Computed values

* amorphous SiO2 with 4.1×10¹⁴ OH/cm², reaction O-[C5H13O2Si]* + Ru(EtCp)2 → O-Ru(EtCp)* + [C5H13O2Si]EtCp (Ru(EtCp)2 = bis(ethylcyclopentadienyl)ruthenium) at a full inhibitor layer of trimethoxy(propyl)silane (bound by Si(nPr)(OMe)3 + H* → SiC5H13O2* + CH4O; 2.8 per nm²), 1.45 nm² cell, gas at 10 Pa: transition-state theory on ωB97M-V//r²SCAN+rVV10 (remark: not checked against measurements; from a constrained structure, not a true saddle; one patch of a glass that a learned potential made; the final products' energy is unknown; the slab has a lower form; with estimated vibrations) common logarithm of the net per-site reaction rate in s⁻¹ at 150 °C, competition from other reactions ignored -64.0, common logarithm of the net per-site reaction rate in s⁻¹ at 250 °C, competition from other reactions ignored -52.4, common logarithm of the net per-site reaction rate in s⁻¹ at 350 °C, competition from other reactions ignored -44.5
* bare TiN(100), reaction [C2H6N]* + MoCp2H2 → H* + [C2H6N]MoH(C5H5)2 (MoCp2H2 = bis(cyclopentadienyl)dihydridomolybdenum) at a full inhibitor layer of bis(dimethylamino)dimethylsilane (bound by SiMe2(NMe2)2 → SiC4H12N* + C2H6N*; 1.1 per nm²), 1.78 nm² cell, gas at 10 Pa: transition-state theory on optB88-vdW//r²SCAN+rVV10 (remark: not checked against measurements; from a constrained structure, not a true saddle; its electronic state is in doubt; the true top may be higher; with estimated vibrations) common logarithm of the net per-site reaction rate in s⁻¹ at 150 °C, competition from other reactions ignored -25.3, common logarithm of the net per-site reaction rate in s⁻¹ at 250 °C, competition from other reactions ignored -20.7, common logarithm of the net per-site reaction rate in s⁻¹ at 350 °C, competition from other reactions ignored -17.5
* amorphous HfO2 with 6.7×10¹⁴ OH/cm², reaction O-H* + HfCpCl3 → O-Hf(C5H5)Cl2* + HCl (HfCpCl3 = trichloro(cyclopentadienyl)hafnium) at a full inhibitor layer of (dimethylamino)trimethylsilane (bound by SiMe3(NMe2) + H* → SiC3H9* + C2H7N; 2.5 per nm²), less one molecule per cell,, 1.19 nm² cell, gas at 10 Pa: transition-state theory on optB88-vdW//r²SCAN+rVV10 (remark: not checked against measurements; one patch of a glass that a learned potential made; with estimated vibrations) common logarithm of the net per-site reaction rate in s⁻¹ at 150 °C, competition from other reactions ignored 0.5, common logarithm of the net per-site reaction rate in s⁻¹ at 250 °C, competition from other reactions ignored 0.4, common logarithm of the net per-site reaction rate in s⁻¹ at 350 °C, competition from other reactions ignored 0.1
* bare molybdenum(110), reaction butanal → C4H7O* + H* (by C-H scission), 1.12 nm² cell, gas at 10 Pa: transition-state theory on r²SCAN+rVV10 (remark: this method missed its lab check on sticking probabilities; assumes that the H is carried off) common logarithm of the net per-site reaction rate in s⁻¹ at 150 °C, competition from other reactions ignored 4.5, common logarithm of the net per-site reaction rate in s⁻¹ at 250 °C, competition from other reactions ignored 4.4, common logarithm of the net per-site reaction rate in s⁻¹ at 350 °C, competition from other reactions ignored 4.4, common logarithm of the net per-site reaction rate in s⁻¹ at 450 °C, competition from other reactions ignored 4.4
* amorphous Al2O3 with 7.2×10¹⁴ OH/cm², reaction [C4H9O3P]H* + MoO2Cl2 → [C4H9O3P]MoO2Cl* + HCl at a full inhibitor layer of butylphosphonic acid (bound by BuPO3H2 + OH* → PC4H10O3* + H2O; 5.4 per nm²), less one molecule per cell,, 1.11 nm² cell, gas at 10 Pa: transition-state theory on ωB97M-V//r²SCAN+rVV10 (remark: not checked against measurements; no saddle was found; one patch of a glass that a learned potential made; the products lie above the transition state; the reference layer relaxed to a lower form; the slab has a lower form; with estimated vibrations) common logarithm of the net per-site reaction rate in s⁻¹ at 250 °C, competition from other reactions ignored 3.1, common logarithm of the net per-site reaction rate in s⁻¹ at 400 °C, competition from other reactions ignored 2.3, common logarithm of the net per-site reaction rate in s⁻¹ at 550 °C, competition from other reactions ignored 1.7
* amorphous Si3N4 with surface densities of 4.3 NH2 and 4.3 NH per nm², reaction Hacac → acac* + H* (by O-H scission, opening one of the surface's Si-N bonds; Hacac = acetylacetone (enol)), 1.16 nm² cell, gas at 10 Pa: transition-state theory on rev-vdW-DF2//r²SCAN+rVV10 (remark: this method missed its lab check on sticking probabilities; its edge-sharing tetrahedra may be unusually reactive; one patch of a glass that a learned potential made; the product can fall back, so it assumes a further step that takes 1 s; the slab has a lower form; with estimated vibrations) common logarithm of the net per-site reaction rate in s⁻¹ at 150 °C, competition from other reactions ignored -8.7, common logarithm of the net per-site reaction rate in s⁻¹ at 250 °C, competition from other reactions ignored -9.9, common logarithm of the net per-site reaction rate in s⁻¹ at 350 °C, competition from other reactions ignored -10.6, common logarithm of the net per-site reaction rate in s⁻¹ at 450 °C, competition from other reactions ignored -11.2
* bare tungsten(110), reaction MoF6 → MoF4* + F* + F* (in which further bonds part too), 1.13 nm² cell, gas at 10 Pa: transition-state theory on optB88-vdW//r²SCAN+rVV10 (remark: r2SCAN+rVV10 missed its lab check on sticking probabilities; a higher saddle may lie on the way; a structure isn't fully relaxed; its electronic state is in doubt; other bonds change too; the saddle may be that of another motion; with estimated vibrations) common logarithm of the net per-site reaction rate in s⁻¹ at 150 °C, competition from other reactions ignored 4.2, common logarithm of the net per-site reaction rate in s⁻¹ at 250 °C, competition from other reactions ignored 4.2, common logarithm of the net per-site reaction rate in s⁻¹ at 350 °C, competition from other reactions ignored 4.2, common logarithm of the net per-site reaction rate in s⁻¹ at 450 °C, competition from other reactions ignored 4.1
* bare ruthenium(0001), reaction Ru(chd)(CO)3 → Ru(chd)(CO)3* (between the inhibitors; Ru(chd)(CO)3 = tricarbonyl(1,3-cyclohexadiene)ruthenium) at a full inhibitor layer of trimethoxy(propyl)silane (bound by Si(nPr)(OMe)3 → SiC6H15O3* + ½ H2; 1.9 per nm²), 1.57 nm² cell, gas at 10 Pa: transition-state theory on r²SCAN+rVV10 (remark: not checked against measurements; from a constrained structure, not a true saddle; the inhibitors move aside, over an unknown barrier; the top may be a constrained point on the way into the layer; with estimated vibrations) common logarithm of the net per-site reaction rate in s⁻¹ at 150 °C, competition from other reactions ignored -10.4, common logarithm of the net per-site reaction rate in s⁻¹ at 250 °C, competition from other reactions ignored -8.8, common logarithm of the net per-site reaction rate in s⁻¹ at 350 °C, competition from other reactions ignored -7.7